formula; symmetry; theory; result
SrPt3In3; Pmmn, No. 59; DFT (r2SCAN); "shear modulus G 24.1 GPa; E-modulus 67.2 GPa; Poisson's ratio ν 0.39; ρ_calc 11.1 g/cm3; bulk modulus (K) 102 GPa; universal elastic anisotropy index 0.82"
V3W3Mo2; Immm, No. 71; DFT (r2SCAN); "stiffness coefficient c11 432 GPa; stiffness coefficient c12 181 GPa; stiffness coefficient c13 173 GPa; stiffness coefficient c22 372 GPa; stiffness coefficient c23 232 GPa; stiffness coefficient c33 394 GPa"
Y2CuAu4Al3; P-4m2, No. 115; DFT (r2SCAN); ρ_calc 9.58 g/cm3
LaRhPtGe2; P4/nmm, No. 129; DFT (r2SCAN); "n(Pt 5d) per atom summed over filled states 8.9; centre of gravity of the occupied Pt 5d states with respect to the Fermi energy -4.11 eV; n(Ge 4s) per atom summed over filled states 1.4; centre of gravity of the occupied Ge 4s states with respect to the Fermi energy -9.17 eV; n(Ge 4p) per atom summed over filled states 2.7; centre of gravity of the occupied Ge 4p states with respect to the Fermi energy -3.69 eV"